Computed values

## trigonal MoPtS2Te2 (space group P3m1)
r2SCAN+SOC results
net magnetic moment μ: 0.39 μB/atom

## tetragonal CsRb2MnO4 (space group I-4)
r2SCAN+rVV10 results
net magnetic moment μ: 0.25 μB/atom

## monoclinic RbFeSe2 (space group C2/c)
LDA results
net magnetic moment μ: 0.00 μB/atom

## orthorhombic Cu2MnZrS4 (space group Fmm2)
r2SCAN results
net magnetic moment μ: 0.00 μB/atom

## tetragonal MnAgZnIn (space group P4mm), -2.25% strain along [110], no Poisson relaxation
PBEsol results
remark: doubtful: it relaxed to a cell whose proportions differ from the given one's by over 8%
net magnetic moment μ: 0.67 μB/atom

## GdB6 (space group Pm-3m)
LDA results
net magnetic moment μ: 0.96 μB/atom

## orthorhombic V3Nb3Pt2 (space group Pmm2), lattice parameters set to Ta3Nb3Pt2 values
HSE06 results
net magnetic moment μ: 0.56 μB/atom

## cubic Na2Rh (space group Fm-3m), at p = 1 GPa
PBEsol results
net magnetic moment μ: 0.13 μB/atom

## triclinic MoN2F4 (space group P-1)
HISS results
net magnetic moment μ: 0.29 μB/atom

## cubic GdMnCo4 (space group F-43m)
LDA+U results
remark: not the ground state
net magnetic moment μ: 2.43 μB/atom

## CeAu2Al (space group Fm-3m)
PBEsol results
remark: doubtful
net magnetic moment μ: 0.06 μB/atom

## tetragonal VCrRu2 (space group P4/mmm)
PBEsol results
net magnetic moment μ: 0.62 μB/atom

## BaCu3O4 (space group Cmmm), +4.5% uniaxial strain along [001]
sX-LDA results
remark: doubtful
net magnetic moment μ: 0.12 μB/atom

## cubic VCu3 (space group Pm-3m), lattice parameters set to VIr3 values
TM results
net magnetic moment μ: 0.79 μB/atom

## tetragonal LaCeY6Ag4 (space group I4/mmm)
PBEsol results
net magnetic moment μ: 0.10 μB/atom

## monoclinic MnZnP2O7 (space group C2)
r2SCAN results
net magnetic moment μ: 0.45 μB/atom

## cubic Co2FeSi (space group Fm-3m), -1.2% [001] uniaxial strain
LDA results
net magnetic moment μ: 1.17 μB/atom
expt.: unstrained Co2FeSi (L2_1, Fm-3m): saturation moment per atom 1.5 μB (5 K, bulk, prepared at 1000 C)

## cubic Sr2AlFeO6 (space group Fm-3m)
PBEsol+SOC results
remark: not the ground state
net magnetic moment μ: 0.30 μB/atom

## orthorhombic MnPtNi4 (space group Cmmm), +1.5% strain along [100], no Poisson relaxation
r2SCAN+rVV10 results
net magnetic moment μ: 1.18 μB/atom

## hexagonal Ti3Ir2CoAl3 (space group P-62m)
r2SCAN+rVV10 results
net magnetic moment μ: 0.05 μB/atom

## cubic NiCu (space group Pm-3m)
HSE06 results
net magnetic moment μ: 0.30 μB/atom

## Sc2MnAgC (space group P4/mmm), +1.5% uniaxial strain along [001]
PBEsol results
net magnetic moment μ: 0.00 μB/atom

## PbFe2I6 (space group C2/m)
optB88-vdW results
net magnetic moment μ: 0.89 μB/atom

## cubic Ta2CrCo (space group Fm-3m)
GAM results
net magnetic moment μ: 0.27 μB/atom